{"compound": "an O vacancy with added F near the interface of orthorhombic HfO2(100) on amorphous SiO2", "system": "0.3 Å into the orthorhombic HfO2 from interface 1", "method": "HSE06", "remark": "one site in one model; not checked against measurements", "ΔE_pass vs. F2 molecules (exothermic < 0), EF at midgap of o-HfO2 [eV]": -4.51, "passivation reaction energy (negative if exothermic) from HF, releasing 1/2 H2 (Fermi level at mid-gap of orthorhombic HfO2) [eV]": -1.60}